Computed values

ML AlTe (GaSe prototype) atop polar ML α-In2Se3, 1×1 on 1×1 cells, the polar layer strained to fit, the polar layer's dipole away from GaSe-type AlTe, which lies on its sixfold side | rev-vdW-DF2 (remark: not checked against measurements) | valence band edge of GaSe-type AlTe relative to the vacuum below the polar layer: -4.689 eV | conduction band offset (GaSe-type AlTe's edge minus the polar layer's): 1.537 eV | conduction band edge of GaSe-type AlTe relative to the vacuum below the polar layer: -2.939 eV